Computed values

SiBrI* → SiBr* + I* on the Si-terminated Mo$_3$Si(110) surface | harmonic transition-state theory on optB88-vdW//rev-vdW-DF2 (remark: the same calculation in rev-vdW-DF2 missed its lab check on barriers) | log10 of the forward rate constant in s⁻¹ (200 °C) 11.2 | log10 of the forward rate constant in s⁻¹ (300 °C) 11.5 | log10 of the forward rate constant in s⁻¹ (400 °C) 11.7 | log10 of the backward rate constant in s⁻¹ (300 °C, per site at unit coverages) 10.4
reaction tmeda* → CH3N(CH3)CH2CHN(CH3)CH3* + H* on Al/Co-terminated CoAl(110), tmeda: tetramethylethylenediamine | harmonic transition-state theory on optB88-vdW//rev-vdW-DF2 (remark: the same calculation in rev-vdW-DF2 missed its lab check on barriers; the barrier may be too low, as DFT didn't follow the whole path) | log10 of the forward rate constant in s⁻¹ (200 °C) 6.9 | log10 of the forward rate constant in s⁻¹ (300 °C) 8.0 | log10 of the forward rate constant in s⁻¹ (400 °C) 8.8 | log10 of the backward rate constant in s⁻¹ (300 °C, per site at unit coverages) 3.4 | log10 of the reaction probability per collision from the gas (300 °C) 0.0
Al(C$_2$H$_5$)$_3$Cl(ads) → Al(C$_2$H$_5$)$_2$Cl(ads) + C$_2$H$_5$(ads) on Al-terminated theta-CuAl$_2$(001) | harmonic transition-state theory on rev-vdW-DF2 (remark: this method missed its lab check on barriers) | log10 of the forward rate constant in s⁻¹ (200 °C) 8.4 | log10 of the forward rate constant in s⁻¹ (300 °C) 9.1 | log10 of the forward rate constant in s⁻¹ (400 °C) 9.6 | log10 of the backward rate constant in s⁻¹ (300 °C, per site at unit coverages) 4.2
surface reaction MoO$_2$(NH)Br$_2$(ads) → MoO$_2$(NH)Br(ads) + Br(ads) on the Mo/N-terminated (001) plane of β-Mo$_2$N | harmonic transition-state theory on RPBE//rev-vdW-DF2 | log10 of the forward rate constant in s⁻¹ (200 °C) 12.6 | log10 of the forward rate constant in s⁻¹ (300 °C) 12.6 | log10 of the forward rate constant in s⁻¹ (400 °C) 12.6